## MgZnHgTe3 (space group Imm2, #44)
GGA-PBEsol results
formation enthalpy: -0.4 eV atom⁻¹

## LiAlCl4 (space group P-42c, #112)
PET-OMat-S (machine-learned potential) results
formation enthalpy: -1.9 eV atom⁻¹

## In2Ge2O5 (space group P-3m1, #164)
rVV10 results
formation enthalpy: -1.2 eV atom⁻¹

## Mg4As2O9 (space group P-3c1, #165), P-3c1 ordering, 50% unlike pairs
GGA-PBE results
formation enthalpy: -2.0 eV atom⁻¹